At the r²SCAN on HSE06 geometries level, the (Mg_Si–Ga_Si) defect complex in alpha-quartz SiO2 (charge 0, spin 1/2, about C1 symmetry, nucleus: Si with 4 O at 1.56 to 1.66 Å, 4.26 Å from the atom with the most spin) (remark: the isotropic part lacks core polarization) shows a Fermi-contact hyperfine coupling a for silicon-29 of -1.14 MHz and an anisotropic HF interaction constant b for ²⁹Si (defined by A∥ = a + 2b) of -0.29 MHz.

According to r²SCAN on HSE06 geometries, the (Ge_Si–Au_Si) defect complex in diamond cubic Si (charge +1, spin 1, about Cs symmetry, nucleus: Si with 4 Si at 2.35 to 2.36 Å, 5.87 Å from the atom with the most spin) (remark: the ground state is unsure; the isotropic part lacks core polarization) has a Fermi-contact hyperfine coupling a for silicon-29 of -8.22 MHz and an anisotropic HF interaction constant b for ²⁹Si (defined by A∥ = a + 2b) of -1.89 MHz.

According to r²SCAN on HSE06 geometries, the point defect Pd_Si in zinc-blende SiGe (an ordered alloy, charge +1, spin 1/2, about C3v symmetry, nucleus: Si with 4 Ge at 2.40 Å, 10.02 Å from the atom with the most spin, mean of 3 alike) (remark: sensitive to the k-mesh; rough, as it's sensitive to the k-mesh; the isotropic part lacks core polarization) has a Fermi-contact hyperfine coupling a for silicon-29 of -4.63 MHz and an anisotropic HF interaction constant b for ²⁹Si (defined by A∥ = a + 2b) of -1.20 MHz.

According to HSE06, Be on C's site in 4H-SiC (space group P63mc) (4H polytype, charge +3, spin 1/2, on the quasi-cubic site of C, about C1 symmetry, nucleus: Si with 4 C at 1.87 to 1.89 Å, 3.07 Å from the atom with the most spin) (remark: the isotropic part lacks core polarization) has a Fermi-contact hyperfine coupling a for silicon-29 of -34.1 MHz and an anisotropic HF interaction constant b for ²⁹Si (defined by A∥ = a + 2b) of -0.89 MHz.

According to r²SCAN on HSE06 geometries, the point defect Mn_Hf in zircon-type HfSiO4 (charge +1, spin 2, about Cs symmetry, nucleus: Si with 4 O at 1.57 to 1.66 Å, 3.52 Å from the atom with the most spin) (remark: the ground state is unsure; the isotropic part lacks core polarization) has a Fermi-contact hyperfine coupling a for silicon-29 of 7.54 MHz and an anisotropic HF interaction constant b for ²⁹Si (defined by A∥ = a + 2b) of -0.23 MHz.

According to HSE06, Ir on Si's site in β-Si3N4 (space group P63/m) (charge -2, spin 1/2, about C1 symmetry, nucleus: Si with 4 N at 1.63 to 1.75 Å, 3.16 Å from the atom with the most spin) (remark: the ground state is unsure; the isotropic part lacks core polarization) has a Fermi-contact hyperfine coupling a for silicon-29 of -7.43 MHz and an anisotropic HF interaction constant b for ²⁹Si (defined by A∥ = a + 2b) of -1.05 MHz.